DFT results

## orthorhombic LiAgF₂(100) surface in Pmn2₁, 6.3 Å thick
PBEsol results
remark: doubtful: it includes the strain energy of another functional's geometry
surface energy γ: 0.43 J/m2

## orthorhombic TiNiSi₂(100) surface in Pmn2₁, 3.8 Å thick
LDA results
surface energy γ: 1.85 J/m2